First-principles data

SiC (P6_3mc), 4H phase, sheared along [0001] on (10-10), remaining stresses zero by r2SCAN meta-GGA (remark: this method missed its lab check) → normalized ideal shear strength τ_max/G 0.219